- GaN(10-10) fully covered with Ga-NH$_{2}$ and N-H groups (one NH$_{2}$ per top Ga, one H per top N), O atom (bonded to Mo; accepting an H bond from N; one of 2 alike) of intact adsorbed MoO2Cl2, adsorbed at an areal density of 1.01/nm²: PBEsol ΔSCF on r2SCAN+rVV10 geometries (remark: its lab check passed, but had no case like this; less sure, as electrons probably drifted into a level that the hole pulls down) binding energy E$_{b}$ of the oxygen 1s level with respect to the vacuum level of the surface without adsorbates (calibrated to one measured line) 534.83 eV
- amorphous In-Ga-O with In:Ga = 1:5, O atom (of those within 4 Å) whose 1s level changes most at an O vacancy (charge +2): r2SCAN with a full core hole (remark: such values missed their lab check; a learned potential made the glass; some sites aren't minima in HSE06; most sites include a lasting rearrangement of the glass) O K-edge XAS center-of-mass shift vs. the same atom with no defect (avg. of 38 sites) -0.25 eV, defect-induced shift of the O K-edge XAS centroid for the same atom (lowest of 38 sites) -0.76 eV, O K-edge XAS center-of-mass shift relative to the same atom with no defect (top of the range over 38 sites) 0.27 eV, site-to-site variation in the centroid shift of the oxygen K-edge absorption spectrum (1σ, 38 sites) 0.25 eV, per-atom defect-induced shift of the O K-edge centroid, averaged over the 4 O sites coordinated by 2 Ga -0.47 eV, per-atom defect-induced shift of the O K-edge centroid, averaged over the 20 O sites coordinated by 3 Ga -0.23 eV
- amorphous SiO$_{2}$ with 4.1 OH/nm², band of the bend of OH bonded to Si (one mode per cell) at the reacting site after the step O-H* + O-Si(nPr)Cl2* → (O)2Si(nPr)Cl* + HCl (earlier: Si(nPr)Cl3 binds at O-H and loses Cl as HCl), cell area 1.5 nm²: GGA-PBEsol (remark: such values missed their lab check in r2SCAN+rVV10; one small patch, and a learned potential made the glass; the product may have lower forms) harm. freq. 878 cm^-1
- La/Li-substituted BaTiO$_{3}$ in the perovskite structure (1 Ba-site La and 1 Ba-site Li per 8 f.u.), zero-stress geometry in P4mm, lowest-energy atomic arrangement found, axes chosen so that a$_{pc}$ ≤ b$_{pc}$ ≤ c$_{pc}$: PBEsol on r2SCAN+rVV10 geometries (remark: not checked against measurements) average BEC of La along a 4.20 e, site-averaged b-axis Born effective charge of lanthanum 4.20 e, mean La Born charge Z* parallel to the c axis 4.18 e, average BEC of Ti along a 6.92 e, site-averaged b-axis Born effective charge of titanium 6.92 e, mean Ti Born charge Z* parallel to the c axis 5.51 e
- O-doped GaAlAs$_{2}$ (P-4m2, 3.12% of As sites substituted, 6.8×10²⁰ cm⁻³), ordered alloy, neutral dopant supercell, cell not relaxed after doping (undoped r2SCAN lattice), m site, no spin-orbit: LAK on r2SCAN geometries (remark: not checked against measurements; another form is close in energy, and other methods may prefer it) VBM shift upon doping, with host-core alignment -0.071 eV, spectral weight P$_{Km}$(k) of the valence band edge state 89 %, oxygen character of the valence band edge 1.0 %, exchange splitting of the valence band maximum (minority minus majority spin) 0.016 eV, ΔE$_{C}$ on doping (host-core aligned) -0.016 eV, spectral weight retained by the conduction band edge 73 %
- InMe3 adsorbed on bare monoclinic ZrO2(001), coverage 0.93 per nm², intact: HSE06-D3//r2SCAN+rVV10 (remark: not checked against measurements; the surface is metastable, as it has a lower form) E$_{slab}$+ads − E$_{slab}$ − E$_{ads}$,free -1.67 eV
- clean (0001) face of α-phase Al$_{2}$O$_{3}$, band of the Al-O stretch of O bonded to two Al and Hf (one mode per cell) at the reacting site after the step HfCl4 → HfCl3* + Cl*, cell area 1.4 nm²: r2SCAN+rVV10 (remark: not checked against measurements; other bonds also changed, which the equation doesn't show; the product may have lower forms; less sure, as it couples to atoms that were held) I$_{IR}$ per cell (E ⊥ surface) 60 km/mol
- bare AlN(10-10) surface, band of the Al-N stretch of N bonded to Al and two C (one mode per cell) at the reacting site after the step Hf(NMe2)4 → Hf(NMe2)3* + NMe2*, cell area 0.9 nm²: r2SCAN+rVV10 (remark: not checked against measurements; the product may have lower forms; less sure, as it couples to atoms that were held) I$_{IR}$ per cell (E ⊥ surface) 2.6 km/mol
- bare TiO$_{2}$(110) in the rutile structure, ordered monolayer of the amine C12H27N (R-NH2 → RNH2*, R = dodecyl): r2SCAN+rVV10 on rev-vdW-DF2 geometries (remark: this kind of calculation missed its lab check; sensitive to the slab's thickness; at one density or more, not every molecule is bonded to the surface) grafting density giving the lowest per-molecule energy (of 2.61, 3.49 and 5.23) 2.61 molecules/nm²
- breaking of the Si-C bond by H2O attack on Si(OH)$_{3}$-CH$_{3}$ (a molecular model of low-k organosilicate) in aqueous media, 1 further explicit water, in pure water, an alternative to the lowest path found, dissociative path: PBE0-D3(BJ)/SMD//B3LYP-D4 (remark: this method missed its lab check; rough, as a constrained structure stands in for a saddle) Gibbs free energy of activation ΔG‡ at 25 °C for the greatest climb from the reactants or any previously reached minimum 209.5 kJ/mol
- hexagonal La2O3 (P-3m1), Ni on La's site, charge +1, spin 2, about Cs symmetry, nucleus: O with 5 La at 2.67 to 2.81 Å and 4 O at 2.96 to 3.03 Å, 3.34 Å from the atom with the most spin: HSE (remark: a lower, rearranged state exists) smallest-magnitude principal value of the ¹⁷O hyperfine tensor 21.4 MHz, principal component of A(¹⁷O) with the second-largest magnitude 21.6 MHz, ¹⁷O principal hyperfine coupling constant (largest in magnitude) -73.4 MHz, core-polarisation term of the isotropic ¹⁷O HFCC 27.1 MHz
- SiO$_{2}$/4H-SiC(11-20) interface with one nearby Si atom replaced by C, d = 2.1 Å from interface 2 into a-SiO$_{2}$, local coordination 4 × O: HSE (remark: one site in one model; shallow levels aren't counted; includes a wider rearrangement of the stack; its rebonding leaves an atom further out short of a bond; involves a charge that breaks a bond of the interface's own; its depth differs with its charge) thermodynamically stable charge state with E$_{F}$ at the 4H-SiC valence band maximum 2 e, equilibrium defect charge with E$_{F}$ aligned to the bottom of the conduction band of 4H-SiC -2 e